DFT results

Compound; Case; Method; Remark; Ground-state q_Bader(Ga) [e]; Q_Bader of Ga (final state, incl. core-hole charge) [e]
amorphous InGaZnO4 with 6.9 OH per nm²; "surface Ga atom (bonded to 3 O, and to O of the adsorbate; 1.3 Å below the adsorbate-free surface's top heavy atom) beside intact adsorbed O3, coverage 0.86 per nm²"; r²SCAN on r²SCAN+rVV10 geometries; "one small patch, and a learned potential made the glass; the surface is metastable, as it has a lower form; a bond of the surface opens"; 1.88; 2.26